HSE06 run on BiO2 (bismuth dioxide) [C2/c, No. 15] (remark: doubtful: this method may have relaxed the cell to another structure than the given one; without LO-TO splitting) finished: maximum zone-center phonon frequency (no LO-TO splitting) = 702 cm^-1